Computed values

Formula & Symmetry & Case & Method & Result \\
\hline
monoclinic InAlGa2O6 & No. 8 & - & SevenNet-0 (machine-learned potential) & transverse speed of sound in a polycrystal 3.237 km/s; elastic Debye temperature 479.0 K \\
pyrite palladium diselenide(100) slab & - & 9.3 Å film & PBEsol & density of states within about 0.2 eV of the Fermi level 0.408 states/eV per atom \\